We ran harmonic transition-state theory on r2SCAN+rVV10//rev-vdW-DF2 on decomposition of adsorbed C₂H₅ to adsorbed CH₃ and adsorbed CH₂ on Co/Si-terminated CoSi₂(110) (remark: the same calculation in rev-vdW-DF2 missed its lab check on barriers) and found that its 200 °C forward rate constant, log10(k/s⁻¹) is -1.8, its 300 °C forward rate constant, log10(k/s⁻¹) is 0.8, its 400 °C forward rate constant, log10(k/s⁻¹) is 2.6 and its log10 kb (s⁻¹ per site, unit coverages) at 300 °C is -3.1.

When MoO(OH)Cl₂_ads + H_ads → MoOCl₂_ads + H₂O_ads on mixed Mo/Si-terminated tetragonal MoSi₂(110) is calculated with harmonic transition-state theory on rev-vdW-DF2 (remark: this method missed its lab check on barriers; the saddle is only one stage's, and another may be higher; DFT didn't follow the whole path), the log10(kf/s⁻¹) at 200 °C, per site at unit coverages is -2.0, the log10(kf/s⁻¹) at 300 °C, per site at unit coverages is 0.6, the log10(kf/s⁻¹) at 400 °C, per site at unit coverages is 2.4 and the log10 kb (s⁻¹ per site, unit coverages) at 300 °C is 5.3.

We ran harmonic transition-state theory on rev-vdW-DF2 on the reaction Cu(P(CH3)3)(acac)* → Cu(CH3C(O)CHC(CH2)O)(P(CH3)3)* + H* on Al-terminated θ-CuAl2(001) precovered with 15.9 Al per nm² (1.83 nm² cell, acac: acetylacetonate) (remark: this method missed its lab check on clean surfaces' barriers; an adsorbed state may be short-lived; the surface itself rearranges; may be too fast, as any rise to the separated fragments isn't counted) and found that its 200 °C forward rate constant, log10(k/s⁻¹) is 2.2, its 300 °C forward rate constant, log10(k/s⁻¹) is 4.2 and its 400 °C forward rate constant, log10(k/s⁻¹) is 5.6.

When the reaction MoCp2Cl2* → Mo(cyclo[CCHCHCHCH])CpCl2* + H* on Mo(110) precovered with 11.4 H per nm² (1.75 nm² cell) is calculated with harmonic transition-state theory on r2SCAN+rVV10//rev-vdW-DF2 (remark: the same calculation in rev-vdW-DF2 missed its lab check on clean surfaces' barriers; an adsorbed state may be short-lived; may be too fast, as any rise to the separated fragments isn't counted), the 200 °C forward rate constant, log10(k/s⁻¹) is 5.0, the 300 °C forward rate constant, log10(k/s⁻¹) is 6.4 and the 400 °C forward rate constant, log10(k/s⁻¹) is 7.4.

When Cl transfer from adsorbed Si₂Cl₆ to the surface, leaving adsorbed SiCl₂SiCl₃, on Si-terminated C54-TiSi₂(111) already bearing 3.7 CH₃CH(CH₃)O per square nanometer (lateral cell area: 1.36 nm²) is calculated with harmonic transition-state theory on r2SCAN+rVV10//rev-vdW-DF2 (remark: the same calculation in rev-vdW-DF2 missed its lab check on clean surfaces' barriers; the surface itself rearranges; the barrier may be too low, as DFT didn't follow the whole path; may be too fast, as any rise to the separated fragments isn't counted), the 200 °C forward rate constant, log10(k/s⁻¹) is 1.8, the 300 °C forward rate constant, log10(k/s⁻¹) is 3.9, the 400 °C forward rate constant, log10(k/s⁻¹) is 5.3 and the log10 of the unblocked reaction probability per gas-surface encounter at 300 °C (no blocking by the layer) is -8.5.

When the reaction Ti(CH3)Cl3* + Si* → Ti(CH3)Cl2* + SiCl* on Si/Ti-terminated Ti5Si3(0001) is calculated with harmonic transition-state theory on r2SCAN+rVV10//rev-vdW-DF2 (remark: the same calculation in rev-vdW-DF2 missed its lab check on barriers; run without spin, with rev-vdW-DF2's change with spin added; the program warned about an electronic state; the barrier may be too low, as DFT didn't follow the whole path), the log10(kf/s⁻¹) at 200 °C, per site at unit coverages is 3.0, the log10(kf/s⁻¹) at 300 °C, per site at unit coverages is 4.7, the log10(kf/s⁻¹) at 400 °C, per site at unit coverages is 5.9 and the log10 kb (s⁻¹ per site, unit coverages) at 300 °C is 0.2.

When the reaction Ru(acac)2(CO)2* → Ru(acac)2(CO)* + CO* on Al-terminated RuAl(100) precovered with 22.3 Ru per nm² (1.61 nm² cell, acac: acetylacetonate) is calculated with harmonic transition-state theory on r2SCAN+rVV10//rev-vdW-DF2 (remark: the same calculation in rev-vdW-DF2 missed its lab check on clean surfaces' barriers; may include the slab's own magnetism; the program warned about an electronic state; the search may have missed a lower arrangement of the layer; may be too fast, as any rise to the separated fragments isn't counted), the 200 °C forward rate constant, log10(k/s⁻¹) is 1.7, the 300 °C forward rate constant, log10(k/s⁻¹) is 3.8, the 400 °C forward rate constant, log10(k/s⁻¹) is 5.3 and the log10 of the reactive sticking probability at 300 °C is 0.0.

We ran harmonic transition-state theory on rev-vdW-DF2 on the reaction Si3H8* → SiH3SiHSiH3* + H* on Ru/Si-terminated CsCl-type RuSi(110) precovered with 12.3 O per nm² (0.97 nm² cell) (remark: this method missed its lab check on clean surfaces' barriers; the surface itself rearranges; the layer rearranges into a lower form than its reference; an adsorbed state may be short-lived; it may split as it lands; the layer has a lower arrangement that the search missed; the barrier may be too high, as the path starts above the reactants' lowest state; counts from the reactant's rearranged layer; the top may be too high, as its layer is in a higher form than the reactant's; the search may have missed a lower arrangement of the layer; may include a further rebuilding of the surface; a lower path, on which other bonds change too, may exist) and found that its 200 °C forward rate constant, log10(k/s⁻¹) is 4.3, its 300 °C forward rate constant, log10(k/s⁻¹) is 5.6 and its 400 °C forward rate constant, log10(k/s⁻¹) is 6.5.

When the reaction AlH3(N(CH3)3)* → AlH3* + N(CH3)3* on Al-terminated NiAl(100) is calculated with harmonic transition-state theory on RPBE//rev-vdW-DF2, the 200 °C forward rate constant, log10(k/s⁻¹) is 6.5, the 300 °C forward rate constant, log10(k/s⁻¹) is 7.9, the 400 °C forward rate constant, log10(k/s⁻¹) is 8.8, the log10 kb (s⁻¹ per site, unit coverages) at 300 °C is 10.5 and the log10 of the reactive sticking probability at 300 °C is 0.0.

We ran harmonic transition-state theory on RPBE//rev-vdW-DF2 on the dissociation of adsorbed CF₃C(O)₂CC(CF₃)O into adsorbed CF₃C(O)CC(CF₃)O and O on Ir(100) and found that its 200 °C forward rate constant, log10(k/s⁻¹) is 11.5, its 300 °C forward rate constant, log10(k/s⁻¹) is 11.9, its 400 °C forward rate constant, log10(k/s⁻¹) is 12.2 and its log10 kb (s⁻¹ per site, unit coverages) at 300 °C is 5.4.

We ran harmonic transition-state theory on rev-vdW-DF2 on the reaction (CH3)3CNH2* → CH3C(CH2)(CH3)NH2* + H* on Ru(0001) precovered with 1.3 cod per nm² (1.59 nm² cell, cod: 1,5-cyclooctadiene) (remark: this method missed its lab check on clean surfaces' barriers; may be too fast, as any rise to the separated fragments isn't counted) and found that its 200 °C forward rate constant, log10(k/s⁻¹) is 6.7, its 300 °C forward rate constant, log10(k/s⁻¹) is 7.7 and its 400 °C forward rate constant, log10(k/s⁻¹) is 8.5.

When Si₂H₆* dissociation to SiH₃SiH₂* + H* on the Co/Si termination of CoSi(100), Cp-precovered at 1.9 nm⁻² (lateral cell area: 1.56 nm²) is calculated with harmonic transition-state theory on r2SCAN+rVV10//rev-vdW-DF2 (remark: the same calculation in rev-vdW-DF2 missed its lab check on clean surfaces' barriers; it may split as it lands; the slab's lower magnetic state isn't used), the 200 °C forward rate constant, log10(k/s⁻¹) is 11.5, the 300 °C forward rate constant, log10(k/s⁻¹) is 11.8 and the 400 °C forward rate constant, log10(k/s⁻¹) is 12.0.